Calculated properties

[DFT-r2SCAN] amorphous ZrSiO₄ with one added Ru atom, in the +1 charge state, mean over the most stable site of each cell (remark: this method missed its lab check; a learned potential made the glass): minimum interatomic distance to Ru = 2.04 Å